At the LAK with a full core hole on r²SCAN geometries level, an O atom (neighbours Zn at 1.90 Å (which has 4 O), Zn at 2.05 Å (4 O), In at 2.14 Å (6 O); 2.98 Å from the defect) at an O vacancy (charge +2; the missing O was bonded to 1 In, 1 Ga and 1 Zn; nearest metals Zn at 2.3 Å, Ga at 2.7 Å, In at 3.0 Å, In at 3.1 Å and Ga at 3.4 Å) in a-InGaZnO (In:Ga:Zn = 2:1:2) (1 eV broadening, energies calibrated against the measured ZnO peak) (remark: such values missed their lab check; a learned potential made the glass) shows an onset of the O K-edge absorption (where the cross-section reaches 0.25 Mb) of 531.22 eV, a centroid of the O K-edge absorption (over 528 to 548 eV) of 538.02 eV, a peak energy of the O K-edge absorption (1st of 3 peaks) of 533.0 eV, a peak energy of the O K-edge absorption (2nd of 3 peaks) of 537.0 eV and a peak energy of the O K-edge absorption (3rd of 3 peaks) of 542.9 eV.